{"compound": "CaMnN2", "space_group": "P63/mmc", "system": "spins alternating (10-10) planes", "method": "DFT (PBE)", "net moment [μB per atom]": 0.00}
{"compound": "strontium copper tellurate", "space_group": "No. 139", "system": "on the lattice of Ba2CuTeO6", "method": "DFT (PBEsol)", "remark": "doubtful: the run may have ended in a false, metastable or unconverged electronic or spin state", "net moment [μB per atom]": 0.00}
{"compound": "MoVCrN3", "space_group": "No. 156", "system": "at 4.5 GPa", "method": "DFT (PBE)", "remark": "doubtful", "net moment [μB per atom]": 0.20}
{"compound": "Ni2Pd", "space_group": "No. 15", "method": "DFT (PBEsol)", "net moment [μB per atom]": 0.58}